| Crystal | Space group | System | Theory | Remark | Result |
|---|---|---|---|---|---|
| SnZnTe$_{2}$ | No. 166 | - | RPBE | without LO-TO splitting | ω$_{max}$(Γ) 140 cm⁻¹ |
| Sn$_{3}$GeO$_{8}$ | No. 12 | - | DFT-PBE | - | E$_{form}$ -1.61 eV per atom |
| Mo2Se3Te | - | sheet | DFT-PBE | - | in-plane ⟨Y$_{2D}$⟩ 96.22 N/m |
| MgZn$_{5}$O$_{6}$ | No. 8 | ε_[100] = +1.2%, uniaxial | DFT-PBE | - | atomic volume 12.3 Å³/atom |